Calculated properties

| Crystal | Theory | Remark | Result |
|---|---|---|---|
| RuF4(ads) on Ru(0001) | rev-vdW-DF2 | some starts fell apart, so it may be short-lived | change in zero-point energy upon adsorption 0 eV; sum of net atomic Bader charges over the adsorbate -1.38 e; work-function difference between the surface with and without the adsorbate, one adsorbate per 1.02 nm² 0.23 eV; highest harmonic wavenumber of the adsorbate 416 cm⁻¹ |
| SiH3OH adsorbed on Mo(111) | rev-vdW-DF2 | - | change in zero-point energy upon adsorption -0.07 eV; sum of net atomic Bader charges over the adsorbate -0.73 e; work-function difference between the surface with and without the adsorbate, one adsorbate per 1.2 nm² -0.17 eV; highest harmonic wavenumber of the adsorbate 3654 cm⁻¹ |
| CH3CHCH2 on tetragonal MoSi2(112) with Si termination | rev-vdW-DF2 | - | change in zero-point energy upon adsorption 0.05 eV; sum of net atomic Bader charges over the adsorbate -1.15 e; work-function difference between the surface with and without the adsorbate, one adsorbate per 1.24 nm² -0.26 eV; highest harmonic wavenumber of the adsorbate 2989 cm⁻¹ |